Calculated properties

InGaZnO4 in P2/m, no. 10, Se incorporated on the O sublattice (Se_O), ordered rows of Ga and Zn, defect charge +3, electron spin 1/2, site: O (neighbours 1 Ga + 3 In, avg. 2.15 Å), symmetry ≈ C1
functional: PBEsol on HSE06 geometries
remark: this charge is never the stable one
summed spin population Σρ(Ga): 0.02 electrons
summed spin population Σρ(In): 0.05 electrons
summed spin population Σρ(O): 0.50 electrons
summed spin population Σρ(Se): 0.42 electrons
summed spin population Σρ(Zn): 0.01 electrons

[In(C2H4NO2)(H2O)4]2+ in water, octahedral, singlet, ligand bound by 1 amine N and 1 carboxyl O; ligand, in any protonation state: glycinate
functional: B3LYP-D4/C-PCM with no outer waters
highest harmonic frequency: 3798 cm-1

CCHCCHC adsorbed on Rh(111)
functional: RPBE//rev-vdW-DF2
remark: the same calculation in rev-vdW-DF2 missed its lab check
E_form using CH4 gas and H2 gas as references: 7.58 eV

gas-phase reaction MoO2I → MoO2 + I
functional: a collision-limit estimate on PBE0-D3(BJ) with Lindemann falloff
remark: not checked against measurements
log10 of the upper limit to the rate constant in s⁻¹ at 300 °C in 100 Pa of N2: -15.3

an O vacancy near the interface of SiO2 on the polar faces of 4H-SiC, 4.0 Å into the amorphous SiO2 from interface 1, the Si face, (0001), of 4H-SiC against SiO2, at a site bonded to 2 Si
functional: TASK
remark: one site in one model; one charge is only metastable; a nearby site is lower; a lower state of another sort isn't counted; the same calculation in HSE06 missed its lab check
E_t − E_v (+2/+1), 4H-SiC: -0.49 eV
E_t − E_v (+2/0), 4H-SiC: -0.66 eV

individual Au adatom on the (2×1) reconstruction of Si(100) with all dimer atoms singly Cl-terminated
functional: transition-state theory on rev-vdW-DF2 with r2SCAN+rVV10's prefactor
remark: the same calculation in r2SCAN+rVV10 missed its lab check on barriers; it lies within the top layers, so is no ordinary adatom; only a scale, as the barrier is under 3 kT
jump rate per path along the easiest diffusion direction at 400 °C: 5.3e+10 s⁻¹

dissociation of adsorbed AlI2 into adsorbed AlI and I on the Al/Ni-terminated NiAl(110) surface
functional: harmonic transition-state theory on r2SCAN+rVV10//rev-vdW-DF2
remark: the same calculation in rev-vdW-DF2 missed its lab check on barriers
log10(k_1/s⁻¹), forward step, T = 200 °C: 11.5
log10(k_1/s⁻¹), forward step, T = 300 °C: 11.6
log10(k_1/s⁻¹), forward step, T = 400 °C: 11.7
log10 of the reverse rate coefficient in s⁻¹ per surface site at 300 °C, for unit coverages of the reacting species: 9.6

RuAl in Pm-3m, no. 221, substrate-free layer, 1.12 nm thick, parallel to the (111) plane, thickness 13 atomic layers, two Al-terminated surfaces, plus an ordered top-side H adlayer, areal density 6.5 at./nm², T = 300 K, I ∥ [1-21]
functional: RPBE on rescaled r2SCAN geometries
remark: not checked against measurements
ballistic conductance per unit width G/W: 11.5 G₀/nm
G_ballistic/A: 0.784 ×10¹⁵ S/m²
per-area ballistic conductance ratio (G/A)/(G/A)_bulk: 0.589
σ/σ_bulk (same constant τ): 0.313
ballistic conductance ratio G/G_clean (same crystallographic direction): 1.09

H-terminated Si(001)-(2×1), reaction SiHCl(g) + H* → SiH2Cl* (insertion in a surface bond) at a surface Ge atom next to Si, 2.36 nm² slab cell
functional: r2SCAN+rVV10
remark: not checked against measurements; a lower path may exist
activation energy from the adsorbed state: 0.27 eV
apparent activation energy (TS relative to the separated reactants): -0.70 eV
reverse activation barrier E_a(rev): 1.98 eV

adsorbate-free monoclinic HfO2(-111), one impact of a neutral 25 eV Ar atom, θ = 0° from the surface normal, impact parameter b = 0.83 Å (O, depth 1.0 Å) and 1.46 Å (Hf, depth 1.5 Å), T_slab = 0 K, depth = 0 at the topmost host atom, negative above
functional: r2SCAN molecular dynamics
remark: one trajectory, not a mean
instantaneous penetration depth of the projectile at 37.7 fs: 0.40 angstrom
instantaneous penetration depth of the projectile at 53.6 fs: 0.29 angstrom
instantaneous penetration depth of the projectile at 78.8 fs: -0.27 angstrom
instantaneous penetration depth of the projectile at 102.8 fs: -0.94 angstrom
instantaneous penetration depth of the projectile at 144.8 fs: -2.16 angstrom
instantaneous penetration depth of the projectile at 165.8 fs: -2.78 angstrom

cubic Y2O3, O vacancy (V_O), ground-state configuration in each charge state
functional: DD-r2SCAN
remark: not checked against measurements
lowest eigenvalue of the elastic dipole tensor in charge state +2, with the Fermi level at the VBM (positive for lattice expansion): 0.9 eV
middle eigenvalue of the elastic dipole tensor, charge state +2, E_F at the valence band maximum (positive for lattice expansion): 3.2 eV
largest elastic dipole eigenvalue at charge +2, Fermi energy at the valence-band maximum (positive if the lattice expands): 5.1 eV

CoCp(CO)2 adsorbed on Mo(110), with half a layer of O in threefold hollows (2×1), 0.89 intact molecules per nm²
functional: r2SCAN+rVV10
E_def(surface): 0.75 eV
adsorbate deformation energy: 3.06 eV
interaction energy between the distorted adsorbate and distorted surface: -5.75 eV
nonlocal vdW term of the adsorption energy: -0.86 eV

Si–O bond cleavage in Si(OSiH3)F2-OSiH3 (a cluster model of SiO2) by F⁻ in aqueous solution, 3 extra explicit H2O, [etchant] = 1 M, associative pathway
functional: ωB97M-V/SMD//B3LYP-D4
remark: this method missed its lab check
electronic energy of INT3 (adduct) relative to the separated reactants: -59.6 kJ mol⁻¹
electronic energy ΔE of transition state 4 (Si–O bond rupture) referenced to the free reactants: -56.2 kJ mol⁻¹
electronic energy of the exit-channel complex relative to the separated-reactant asymptote: -83.0 kJ mol⁻¹

electron-attachment-induced dissociation of gaseous LiCl into Cl⁻ and a neutral lithium atom
functional: CCSD(T)//ωB97X-D3(BJ)
remark: not checked against measurements
thermochemical threshold E_th(0 K): 1.26 eV

unsupported (-201) thin film of β-phase (C2/m) Ga2O3 with a thickness of 2 cation layers, bare slab, Miller indices for a 12.2 × 3.0 × 5.8 Å cell
functional: r2SCAN on r2SCAN+rVV10 geometries
remark: not checked against measurements; the film left that phase as it relaxed, and what it became depends on the search
surface excess energy per unit area relative to the parent crystal, averaged over both sides: 0.847 J/m2
energy relative to the bulk β (C2/m) phase: 592.4 meV per cation
absolute value of the vacuum-level discontinuity across the film: 1.28 eV

NH2/NH-terminated β-Si3N4(0001) (6.0 NH2/nm², 6.0 NH/nm²), etch step (*N)2GeF2 + H2O(g) → (*N)GeF2(OH) + *NH (H2O breaking the Ge-N back bond; once the site has reacted with 1 HF; Ge in place of the reacting Si atom; the site also has a dative bond to *NH2), periodic slab with a lateral area of 1.50 nm²
functional: RPBE//r2SCAN+rVV10
remark: not checked against measurements; other bonds change too
product energy relative to the separated reactants at the best site found: -0.44 eV